compound; space group; case; functional; energy of formation [eV/atom]
Mg4BN6C2F; P21/m, monoclinic; -; r²SCAN+rVV10; -1.2
Ir3La5Ba; Pbca, orthorhombic; -; r2SCAN; -0.6
Ca2MoO5; P21/c; no spin; r2SCAN; -2.9
Ni2Si3P; Pn-3m, cubic; -; r2SCAN; -0.2
ScLaSiO5; P-1, triclinic; -; r2SCAN; -3.6
Sn3AlSb3; P3m1, trigonal; -; r²SCAN+rVV10; -0.1
MoCrF7; P21/c, monoclinic; -; r²SCAN+U+rVV10; -2.8
Ni3Mn2Si3; Pm, monoclinic; -; r2SCAN; -0.4
Hf2SnO6; P21/c; -; r²SCAN+rVV10; -3.2
MoTi3N5; Cm, monoclinic; -; r2SCAN; -1.5
OsCr2O6; P42/mnm, tetragonal; -; r²SCAN+U; -1.9
GeSbSe4; Imm2, orthorhombic; -; r²SCAN+rVV10; -0.2